Simulation summary

## monoclinic Sb2STe2 in Cm, at 3 gigapascals
r2SCAN+D3(BJ) results
maximum first-shell bond length around antimony: 3.150 angstrom
volume change: -9.826 %

## orthorhombic Ba2Mn2Sb3Bi in Immm, -3% (001) biaxial strain
DFT (PBE) results
maximum first-shell bond length around antimony: 3.103 angstrom
strain perpendicular to the (001) plane: 2.658 %

## monoclinic ordered Sb2S1.5Te1.5 in C2/m, +1.5% (100) biaxial strain
PBE+D3(BJ) results
maximum first-shell bond length around antimony: 3.065 angstrom
strain perpendicular to the (100) plane: -1.510 %

## monoclinic NiSbTe4 in P2/m, +1.6% (010) biaxial strain
PBE+D3(BJ) results
maximum first-shell bond length around antimony: 3.061 angstrom
strain perpendicular to the (010) plane: -1.198 %

## GaAl4Sb5 in Cm, -2.4% biaxial strain in the (100) plane
DFT (PBE) results
maximum first-shell bond length around antimony: 2.692 angstrom
strain perpendicular to the (100) plane: 1.586 %

## Ni3Sn2Sb2 in C2/m, -1% biaxial strain in the (100) plane
DFT (PBEsol) results
maximum first-shell bond length around antimony: 2.740 angstrom
strain perpendicular to the (100) plane: 1.104 %

## orthorhombic Au4In7Sb in Amm2, at 3 gigapascals
DFT (PBEsol) results
maximum first-shell bond length around antimony: 2.820 angstrom
volume change: -3.602 %

## orthorhombic InSb (indium antimonide) in Pmmn, -0.5% (100) biaxial strain
DFT (PBE) results
maximum first-shell bond length around antimony: 3.112 angstrom
strain perpendicular to the (100) plane: 0.671 %

## monoclinic ordered In0.5Ga0.5As0.5Sb0.5 in Cm, +3% (010) biaxial strain
DFT (PBE) results
maximum first-shell bond length around antimony: 2.928 angstrom
strain perpendicular to the (010) plane: -1.570 %

## orthorhombic InGa2As2Sb in Imm2, +1% (001) biaxial strain
DFT (PBEsol) results
maximum first-shell bond length around antimony: 2.767 angstrom
strain perpendicular to the (001) plane: -0.977 %

## monoclinic BiSb3Te6 in Pm, -2% uniaxial strain parallel to [010]
PBE+D3(BJ) results
maximum first-shell bond length around antimony: 3.198 angstrom
mean ε_trans: 0.640 %

## SbSI in Pnma, +0.75% uniaxial strain along [001]
PBE+D3(BJ) results
maximum first-shell bond length around antimony: 2.686 angstrom
mean ε_trans: -0.154 %